Calculated properties

TiO2 in C2 by DFT (r2SCAN) → elastic shear modulus 28 GPa, elastic modulus 66 GPa; vs experimental value: TiO2 (rutile, P42/mnm): shear modulus 112.4 GPa (ultrasonic), Young's modulus 283 GPa (ceramic)
BiPdIr2O6 in Cmmm by DFT (r2SCAN) → average volume per atom 12.1 Å³/atom